With r2SCAN meta-GGA, we obtain for Co2PdFe (P21/m) a density of states N(E) averaged over approximately E$_F$ ± 0.2 eV of 0.823 states/eV per atom, a spin polarization around the Fermi energy of -69.17 % and a maximum local spin moment of 2.953 μB.